Calculated properties

| compound | symmetry | case | functional | result |
|---|---|---|---|---|
| Ga₂NiSc(021) slab | Cmcm, #63 | no spin | r2SCAN meta-GGA | work function 3.93 eV |
| ZrCa₁₆Ge₁₅O₄₈ | P1̄, #2 | - | r²SCANh | net magnetic moment 0.00 μB per atom |